DFT results

HSE06@PBE gives a Zn3O2S(100) slab (Imm2) (7.0 Å film) a calculated energy gap of 3.2 eV.

r2SCAN predicts that a BiPO4(001) slab (Cmcm) (3.6 Å film) has an E_vac − E_VBM of 7.4 eV.